DFT results

Within r2SCAN, AcIrIn5 (P4/mmm) is found to have a volume per atom of 25 Å³/atom.
Cu2H (P-3m1) was studied in r2SCAN, where its smallest principal plasma frequency ħω_p equals 6.00 eV, its planar-surface α_s equals 38 % and its E_p,mid/E_p,max of the three principal plasma energies equals 0.74.
Within PBEsol, NaCa3N (P63/mmc) is found to have a logarithmic average phonon frequency ω_log of 13.5 meV and a λ_ep⟨(ħω)²⟩ of 82 meV².
Within r²SCAN+D4, α-LiAlO2 (R-3m) is found to have a net magnetization of 0.0 Bohr magnetons per atom.
Th2BeSiB2 (Imm2) was studied in r2SCAN, where its computed band-gap energy equals 0.0 eV.
Within r2SCAN, Hf3P (I-4) is found to have a net magnetization of 0.0 Bohr magnetons per atom.
Within r2SCAN, La3YSi4 (Amm2) is found to have an E_f of -0.8 eV atom⁻¹.
Within r²SCAN+rVV10, Zr2Bi (I4/mmm) is found to have a density of 9.19 g/cm3, a ΔE vs. competing phases of -20 meV atom⁻¹, an atomization energy per atom of 5.28 eV atom⁻¹ and a DOS at the Fermi level of 0.63 per eV per atom.
Within r2SCAN, Pd4InPbBi2 (Cm) is found to have a net magnetization of 0.0 Bohr magnetons per atom.
zircon-type TaBO4 was studied in HSE06, where its static dielectric constant κ equals 14.
Ba2CeZrO6 (C2/m) was studied in r2SCAN, where its net magnetization equals 0.0 Bohr magnetons per atom.
Within r2SCAN, RuGe (Pm-3m) is found to have a net magnetization of 0.0 Bohr magnetons per atom.
AlAsO4 (P3121) was studied in r²SCAN+D4, where its E_f equals -2.2 eV atom⁻¹. Experimentally, it has a formation enthalpy of -1431.1 kJ/mol, or -2.4721 eV/atom (298.15 K).
Within r2SCAN, Ti2H (Pn-3m) is found to have a density of 4.24 g/cm3, a ΔE vs. competing phases of 45 meV atom⁻¹ and a DOS at the Fermi level of 0.72 per eV per atom.
Within r²SCAN+rVV10, for the best-conducting or the mean polarisation, Sc2H3Cl2 (R-3m) is found to have a first plasmon energy E_p (best-conducting or mean polarisation) of 19.68 eV.
Within r²SCAN+rVV10, ZnSb2 (P42/mnm) is found to have a net magnetization of 0.0 Bohr magnetons per atom.
Within PBEsol, ZrNb3Sn2C2 (P3m1) is found to have a net magnetization of 0.0 Bohr magnetons per atom.
BaNH (Pnma) was studied in r²SCAN+rVV10, where its net magnetization equals 0.0 Bohr magnetons per atom.
Within HSE06, Hg3ZrTe2Br6 (C2/c) is found to have a computed E_g^dir of 3.03 eV.
MgZn2N2 (P-3m1) was studied in HSE06, where its computed band-gap energy equals 1.5 eV.
Nb2S2IBr (Imm2) was studied in r²SCAN+rVV10, where its density equals 5.30 g/cm3 and its atomization energy per atom equals 4.92 eV atom⁻¹.
Within r2SCAN, HgZn (P213) is found to have a net magnetization of 0.0 Bohr magnetons per atom.
Within r²SCAN+rVV10, BiOI (Pnma) (remark: without LO-TO splitting) is found to have a highest phonon wavenumber at q = 0 (without LO–TO splitting) of 497 cm-1.
PH4Br (P4/nmm) was studied in HSE06, where its computed E_g^dir equals 5.42 eV.
Within r2SCAN, KZrS2 (P63/mmc) is found to have a computed band-gap energy of 0.0 eV.
Sc3PtCd5 (P-6) was studied in PBEsol, where its net magnetization equals 0.0 Bohr magnetons per atom.
Within PET-MAD, anharmonic (SCPH), on a structure that the potential relaxed and DFT didn't, chalcopyrite BeSnAs2 (temperature: 300) is found to have a lowest static mode wavenumber in the superlattice at room temperature from SCPH using a machine-learned force field of 44 cm-1, a SCPH static frequency of the lowest cell-doubling phonon at room temperature with an MLIP of 60 cm-1, a static frequency of the lowest Γ-point optical phonon, if polar, at room temperature from SCPH with a machine-learned potential of 87 cm-1, a σ^A(300 K) from SCPH using an ML potential of 0.19, a vibrational free energy at room temperature from SCPH with a machine-learned potential of -0.9 meV atom⁻¹ and a minimum T with no imaginary phonon modes (SCPH + MLIP) of 0.0 K.
Within HSE06, KOH (P21/c) (remark: without LO-TO splitting) is found to have a highest phonon wavenumber at q = 0 (without LO–TO splitting) of 3720 cm-1.
Within HSE06, Li3AlF6 (Pna21) is found to have a computed E_g^dir of 10.80 eV.
Within r²SCAN+rVV10, Pb2SbCl (P-6m2) is found to have a volume per atom of 32 Å³/atom.
Within r2SCAN, Sr3Au2Te2 (R-3m) is found to have a density of 6.63 g/cm3, a ΔE vs. competing phases of 38 meV atom⁻¹, an atomization energy per atom of 3.86 eV atom⁻¹ and a DOS at the Fermi level of 0.18 per eV per atom.
Hf3ZrO4Se4 (R3) was studied in HSE06, where its computed E_g^dir equals 3.77 eV.